Computed values

According to r2SCAN+rVV10 with HSE06 band edges, interstitial Sb in InAlSb2 in I-42d (remark: further charges may be stable) has a transition level above valence band (+3/+1) of 0.17 eV, a transition level below conduction band (+3/+1) of 1.16 eV, a transition level above valence band (+1/0) of 0.37 eV, a transition level below conduction band (+1/0) of 0.96 eV, a transition level above valence band (0/-1) of 0.83 eV and a transition level below conduction band (0/-1) of 0.50 eV.
At the DFT (r2SCAN) level, the (100) surface of Ag5(PO4)Te in P4/nmm (terminated by 2 Ag over O, from the bulk band edges) shows an electron affinity of 4.16 eV.